Calculated properties

[PBE0-D3(BJ) on r²SCAN+rVV10 geometries] glassy GeS2, one Kr atom, at one cell's bottleneck, in a ring of 12 Ge and 12 S atoms, centred 2.74 Å from the nearest atom of the undisturbed glass, closest contact Kr to S 3.21 Å (remark: not checked against measurements; a learned potential made the glass): permeation barrier (highest point on the lowest-barrier path through the glass, relative to the free gas) = 0.28 eV, migration barrier from the lowest-energy site to the highest saddle point on the most favorable path through the glass = 0.61 eV
[PBE0-D3(BJ) on r²SCAN+rVV10 geometries] glassy Hf2Si2O5N2, one He atom, at one cell's bottleneck, in a ring of 2 Hf, 2 Si, 1 N and 3 O atoms, centred 1.87 Å from the nearest atom of the undisturbed glass, closest contact He to O 2.06 Å (remark: not checked against measurements; a learned potential made the glass): permeation barrier (highest point on the lowest-barrier path through the glass, relative to the free gas) = 1.36 eV, migration barrier from the lowest-energy site to the highest saddle point on the most favorable path through the glass = 1.42 eV
[rev-vdW-DF2 on r²SCAN+rVV10 geometries] amorphous MgAl2O4, one H2O molecule, at one cell's bottleneck, centred 1.09 Å from the nearest atom of the undisturbed glass, closest contact H to O 1.47 Å (remark: not checked against measurements; a learned potential made the glass; bonds of the glass change; for the intact gas, which may also react with the glass; the gas reacts beyond the saddle): permeation barrier (highest point on the lowest-barrier path through the glass, relative to the free gas) = 2.81 eV, migration barrier from the lowest-energy site to the highest saddle point on the most favorable path through the glass = 2.88 eV
[PBE0-D3(BJ) on r²SCAN+rVV10 geometries] glassy InGaZnO4, one N2 molecule, at one cell's bottleneck, centred 1.25 Å from the nearest atom of the undisturbed glass, closest contact N to O 2.21 Å (remark: not checked against measurements; a learned potential made the glass; bonds of the glass change; what the saddle joins is unconfirmed; the barrier is only a lower bound for its path; a lower path may be missing): permeation barrier (highest point on the lowest-barrier path through the glass, relative to the free gas) = 4.49 eV, migration barrier from the lowest-energy site to the highest saddle point on the most favorable path through the glass = 3.95 eV
[PBE0-D3(BJ) on r²SCAN+rVV10 geometries] glassy Al3O3N, one Kr atom, at one cell's bottleneck, centred 1.16 Å from the nearest atom of the undisturbed glass, closest contact Kr to Al 2.45 Å (remark: not checked against measurements; a learned potential made the glass; bonds of the glass change; the gas only turns or shifts at the saddle; a lower path may be missing): permeation barrier (highest point on the lowest-barrier path through the glass, relative to the free gas) = 6.29 eV, migration barrier from the lowest-energy site to the highest saddle point on the most favorable path through the glass = 4.39 eV
[r²SCAN+rVV10] glassy WO3, one H2 molecule (remark: not checked against measurements; a learned potential made the glass; its cells are open ones, with large voids; in some cells a lower path may be missing, or the top is approximate, as no saddle converged): activation energy for permeation, from the gas phase to the top of the easiest path through the glass (median of 3 cells) = -0.05 eV, zero-point-corrected permeation barrier (maximum along the most favorable pathway through the glass, referenced to the isolated gas-phase species, median of 3 simulation cells) = -0.02 eV
[r²SCAN+rVV10] glassy Sc2O3, one H2 molecule (remark: not checked against measurements; a learned potential made the glass; for the intact gas, which may also react with the glass; in some cells the top is approximate, as no saddle converged, or a lower path may be missing): activation energy for permeation, from the gas phase to the top of the easiest path through the glass (median of 5 cells) = 1.91 eV, zero-point-corrected permeation barrier (maximum along the most favorable pathway through the glass, referenced to the isolated gas-phase species, median of 5 simulation cells) = 2.17 eV, 5-cell median of the bottleneck energy on the easiest diffusion path through the glass, relative to the most stable site = 1.36 eV, diffusion activation barrier E_D with zero-point vibrational energy (deepest well to the highest point on the easiest path through the amorphous matrix, median for 5 cells) = 1.37 eV
[rev-vdW-DF2 on r²SCAN+rVV10 geometries] amorphous GeSe2, one Kr atom, at one cell's bottleneck, centred 2.55 Å from the nearest atom of the undisturbed glass, closest contact Kr to Se 3.06 Å (remark: not checked against measurements; a learned potential made the glass): permeation barrier (highest point on the lowest-barrier path through the glass, relative to the free gas) = 0.97 eV, migration barrier from the lowest-energy site to the highest saddle point on the most favorable path through the glass = 1.22 eV
[rev-vdW-DF2 on r²SCAN+rVV10 geometries] glassy Y2Si2O7, one Ar atom, at one cell's bottleneck, in a ring of 2 Y, 3 Si and 5 O atoms, centred 1.68 Å from the nearest atom of the undisturbed glass, closest contact Ar to O 2.43 Å (remark: not checked against measurements; a learned potential made the glass): permeation barrier (highest point on the lowest-barrier path through the glass, relative to the free gas) = 3.12 eV, migration barrier from the lowest-energy site to the highest saddle point on the most favorable path through the glass = 2.54 eV
[PBE0-D3(BJ) on r²SCAN+rVV10 geometries] glassy CaMgSi2O6, one Ar atom, at one cell's bottleneck, in a ring of 2 Ca, 3 Si and 5 O atoms, centred 1.09 Å from the nearest atom of the undisturbed glass, closest contact Ar to O 2.67 Å (remark: not checked against measurements; a learned potential made the glass; bonds of the glass change; a lower path may be missing): permeation barrier (highest point on the lowest-barrier path through the glass, relative to the free gas) = 3.57 eV, migration barrier from the lowest-energy site to the highest saddle point on the most favorable path through the glass = 2.73 eV
[r²SCAN on r²SCAN+rVV10 geometries] amorphous Nb2O5, one H2O molecule, at one cell's bottleneck, centred 1.68 Å from the nearest atom of the undisturbed glass, closest contact H to O 1.69 Å (remark: not checked against measurements; a learned potential made the glass; bonds of the glass change; for the intact gas, which may also react with the glass; what the saddle joins is unconfirmed; the barrier is only a lower bound for its path; one of the path's saddles is unconfirmed, so the barrier may be too low; a lower path may be missing): permeation barrier (highest point on the lowest-barrier path through the glass, relative to the free gas) = 0.91 eV
[rev-vdW-DF2 on r²SCAN+rVV10 geometries] glassy TiSi2O6, one CO molecule, at one cell's bottleneck, in a ring of 3 Ti, 4 Si and 7 O atoms, centred 1.93 Å from the nearest atom of the undisturbed glass, closest contact C to O 2.40 Å (remark: not checked against measurements; a learned potential made the glass): permeation barrier (highest point on the lowest-barrier path through the glass, relative to the free gas) = 0.86 eV, migration barrier from the lowest-energy site to the highest saddle point on the most favorable path through the glass = 1.22 eV
[rev-vdW-DF2 on r²SCAN+rVV10 geometries] glassy MgSiO3, one H2O molecule, at one cell's bottleneck, in a ring of 1 Mg, 5 Si and 6 O atoms, centred 1.23 Å from the nearest atom of the undisturbed glass, closest contact H to O 1.51 Å (remark: not checked against measurements; a learned potential made the glass; bonds of the glass change; for the intact gas, which may also react with the glass; one of the path's saddles is unconfirmed, so the barrier may be too low; a lower path may be missing): permeation barrier (highest point on the lowest-barrier path through the glass, relative to the free gas) = 0.90 eV, migration barrier from the lowest-energy site to the highest saddle point on the most favorable path through the glass = 2.08 eV
[r²SCAN on r²SCAN+rVV10 geometries] amorphous HfAl2O5, one triplet O2 molecule, at one cell's bottleneck, in a ring of 6 Al, 1 Hf and 7 O atoms, centred 1.85 Å from the nearest atom of the undisturbed glass, closest contact O to O 2.13 Å (remark: not checked against measurements; a learned potential made the glass; bonds of the glass change; the search can miss sites where the gas takes an electron or reacts; for the intact gas, which may also react with the glass; the gas is partly an ion, which semilocal DFT favours; some of the gas's spin passes to the glass; one of the path's saddles is unconfirmed, so the barrier may be too low; a lower path may be missing): permeation barrier (highest point on the lowest-barrier path through the glass, relative to the free gas) = 5.00 eV, migration barrier from the lowest-energy site to the highest saddle point on the most favorable path through the glass = 3.12 eV
[r²SCAN+rVV10] a-SiC:H with 42 at.% H (modeled as Si40C44H60), one CH4 molecule, at one cell's bottleneck, in a ring of 9 Si and 9 C atoms, centred 1.29 Å from the nearest atom of the undisturbed glass, closest contact H to H 1.69 Å (remark: not checked against measurements; the glass is a bond-switching model): permeation barrier (highest point on the lowest-barrier path through the glass, relative to the free gas) = 2.67 eV, migration barrier from the lowest-energy site to the highest saddle point on the most favorable path through the glass = 2.55 eV, zero-point energy correction to the permeation barrier = 0.16 eV
[PBE0-D3(BJ) on r²SCAN+rVV10 geometries] bond-switching model of amorphous SiO2 at normal density, one HCl molecule, at one cell's bottleneck, in a ring of 7 Si and 7 O atoms, centred 2.36 Å from the nearest atom of the undisturbed glass, closest contact H to O 1.47 Å (remark: not checked against measurements; the glass is a bond-switching model): permeation barrier (highest point on the lowest-barrier path through the glass, relative to the free gas) = 1.02 eV, migration barrier from the lowest-energy site to the highest saddle point on the most favorable path through the glass = 1.39 eV
[PBE0-D3(BJ) on r²SCAN+rVV10 geometries] glassy Ga2O3, one triplet O2 molecule, at one cell's bottleneck, in a ring of 5 Ga and 5 O atoms, centred 1.44 Å from the nearest atom of the undisturbed glass, closest contact O to Ga 2.17 Å (remark: not checked against measurements; a learned potential made the glass; bonds of the glass change; the search can miss sites where the gas takes an electron or reacts; the gas is partly an ion, which semilocal DFT favours): permeation barrier (highest point on the lowest-barrier path through the glass, relative to the free gas) = 3.66 eV, migration barrier from the lowest-energy site to the highest saddle point on the most favorable path through the glass = 2.83 eV
[PBE0-D3(BJ) on r²SCAN+rVV10 geometries] borosilicate glass with four B to 15 Si (modelled as Si30B8O72), one He atom (remark: not checked against measurements; the glass is a bond-switching model): activation energy for permeation, from the gas phase to the top of the easiest path through the glass (median of 5 cells) = 0.20 eV, 5-cell median of the bottleneck energy on the easiest diffusion path through the glass, relative to the most stable site = 0.26 eV
[rev-vdW-DF2 on r²SCAN+rVV10 geometries] amorphous La2Si2O7, one Ne atom (remark: not checked against measurements; a learned potential made the glass; in some cells the energy may include a settling of the glass, or the top is approximate, as no saddle converged, or the gas only turns or shifts at the saddle): activation energy for permeation, from the gas phase to the top of the easiest path through the glass (median of 5 cells) = 1.56 eV
[r²SCAN+rVV10] BPSG with an atomic ratio B:P:Si = 3:2:14 (modeled as Si28B6P4O75), one Cl2 molecule, at one cell's bottleneck, in a ring of 8 Si, 1 B, 2 P and 11 O atoms, centred 1.82 Å from the nearest atom of the undisturbed glass, closest contact Cl to O 2.68 Å (remark: not checked against measurements; the glass is a bond-switching model): permeation barrier (highest point on the lowest-barrier path through the glass, relative to the free gas) = 1.04 eV, migration barrier from the lowest-energy site to the highest saddle point on the most favorable path through the glass = 1.57 eV, zero-point energy correction to the permeation barrier = 0.04 eV
[r²SCAN on r²SCAN+rVV10 geometries] glassy Si4O5N2, one Cl2 molecule, at one cell's bottleneck, in a ring of 7 Si, 3 N and 4 O atoms, centred 2.13 Å from the nearest atom of the undisturbed glass, closest contact Cl to O 2.57 Å (remark: not checked against measurements; a learned potential made the glass; for the intact gas, which may also react with the glass): permeation barrier (highest point on the lowest-barrier path through the glass, relative to the free gas) = 4.82 eV, migration barrier from the lowest-energy site to the highest saddle point on the most favorable path through the glass = 4.26 eV
[r²SCAN on r²SCAN+rVV10 geometries] glassy As2Se3, one CH4 molecule, at one cell's bottleneck, centred 2.2 Å from the nearest atom of the undisturbed glass, closest contact H to As 2.57 Å (remark: not checked against measurements; a learned potential made the glass; one of the path's saddles is unconfirmed, so the barrier may be too low; a lower path may be missing): permeation barrier (highest point on the lowest-barrier path through the glass, relative to the free gas) = 1.42 eV, migration barrier from the lowest-energy site to the highest saddle point on the most favorable path through the glass = 1.25 eV
[r²SCAN+rVV10] glassy Zr2Al2O7, one Ne atom, at one cell's bottleneck, in a ring of 4 Al, 1 Zr and 5 O atoms, centred 1.46 Å from the nearest atom of the undisturbed glass, closest contact Ne to O 2.18 Å (remark: not checked against measurements; a learned potential made the glass; bonds of the glass change): permeation barrier (highest point on the lowest-barrier path through the glass, relative to the free gas) = 2.76 eV, migration barrier from the lowest-energy site to the highest saddle point on the most favorable path through the glass = 2.48 eV, zero-point energy correction to the permeation barrier = 0.04 eV
[r²SCAN on r²SCAN+rVV10 geometries] glassy GeSe, one Ar atom, at one cell's bottleneck, in a ring of 8 Ge and 5 Se atoms, centred 1.97 Å from the nearest atom of the undisturbed glass, closest contact Ar to Se 2.93 Å (remark: not checked against measurements; a learned potential made the glass; the top is approximate, as no saddle converged): permeation barrier (highest point on the lowest-barrier path through the glass, relative to the free gas) = 1.77 eV, migration barrier from the lowest-energy site to the highest saddle point on the most favorable path through the glass = 1.75 eV